| formula | symmetry | case | functional | remark | result |
|---|---|---|---|---|---|
| chalcopyrite CdGeAs$_2$ | I$\bar{4}$2d | +3.6% shear strain between [001] and [110] | PET-OMAD-S (machine-learned potential) | - | lowest optical-branch frequency at the BZ center (negative for an imaginary mode) 40.94 cm-1 |
| Rb2Te5 | C2/m | - | HSE06 | - | computed bandgap energy 0.9 eV |
| HgZn2S2Te | Imm2 | - | r2SCAN | - | computed bandgap energy 0.4 eV |
| Y$_2$ZrAs$_3$ | I4/mmm | - | PBEsol | - | lowest optical-branch frequency at the BZ center (negative for an imaginary mode) 81.59 cm-1 |
| Mn$_2$C | I4/mcm | - | HSE03 | doubtful: it relaxed to a cell whose proportions differ from the given one's by over 8% | computed bandgap energy 0.0 eV |
| Cs$_3$RbN$_6$Cl$_2$ | P4 | - | r2SCAN | - | ΔH$_f$ -0.9 eV atom⁻¹ |
| AgHg$_2$InSe$_3$S | Cm | - | HSE06 | - | average electron effective mass 0.05 mₑ |
| ordered WSi$_{0.5}$Ge$_{0.5}$ | P2/m | - | PBEsol | - | ΔH$_f$ 0.3 eV atom⁻¹ |
| Hf$_2$N$_2$S | I4/mmm | - | HSE06 | - | c$_{13}$ 101.0 GPa; c$_{33}$ 259.4 GPa; c$_{44}$ 9.44 GPa; ν$_{VRH}$ 0.385 |
| Mg2Zn3SSe4 | R3m | +1.6% biaxial strain in the (10-10) plane, other dimensions held | PBE0 | - | computed lowest direct bandgap 3.107 eV; energy difference ΔE with respect to the unstrained lattice 5.040 meV atom⁻¹; mean biaxial stress (tension positive) 2.063 GPa |
| Ba$_2$Zn$_2$SiGa | P$\bar{6}$m2 | - | PET-MAD-S 1.6 (machine-learned potential) | - | lowest optical-branch frequency at the BZ center (negative for an imaginary mode) 62.19 cm-1 |
| Ba$_2$SrMgS$_4$ | P2/m | - | PBEsol | - | average electron effective mass 0.44 mₑ |
| InGaB$_2$N$_4$ | I$\bar{4}$2m | -0.8% uniaxial strain along [001] | r2SCAN | - | a-axis length 4.098 Å; unit-cell parameter c 8.764 Å; volumetric mass density 5.916 g/cm3; mean distance to the closest neighbouring atom 1.749 Å; shortest B–neighbor distance in the first coordination shell 1.666 Å; longest B bond length in the first coordination shell 1.666 Å |
| BaSrSi$_8$O$_{18}$ | P312 | - | rigid-ion Morse (force field) | - | bulk modulus 123 GPa |
| NaHSe | R$\bar{3}$m | - | LDA | - | V/N 17 Å³ per atom |
| Hf2TiS6 | P-3m1 | -1% biaxial strain in the (0001) plane | r²SCAN+D3(BJ) | - | V/N 21 Å³ per atom |